{"formula": "Pb2(C2O4)Cl2", "sg": "C2/m, monoclinic", "xc": "r²SCAN", "field gradient Vzz (Pb) [×10²¹ V/m²]": -15.3, "field gradient's asymmetry (Pb)": 0.46, "field gradient Vzz (C) [×10²¹ V/m²]": 3.79, "field gradient's asymmetry (C)": 0.30, "field gradient Vzz (O) [×10²¹ V/m²]": -12.1, "field gradient's asymmetry (O)": 0.55}